- GaAlAsSb in R3m: DFT-PBE V/N 27 Å^3/atom
- Au3Ag2, (001) film, about 7 Å thick ({110} on the underlying cubic axes), with Cu for the outermost Ag: DFT-PBEsol mean nearest-neighbour distance 2.557 angstrom, thickness t measured between outermost atomic centres 5.020 angstrom, first-neighbor distance from a substitutional site to the film's host atoms 2.510 angstrom
- orthorhombic zinc germanium nitride in Pna2_1, (100) slab, film thickness 13.6 Å: HSE06@PBE calculated energy gap 2.3 eV; vs measured: bulk ZnGeN2 (Pna21): band gap = 3.4 eV (photoluminescence)
- trigonal ordered InSe0.5S0.5 in P-3m1, two-dimensional (2D) nanosheet, 3L: DFT-HSE06 calculated energy gap 1.8 eV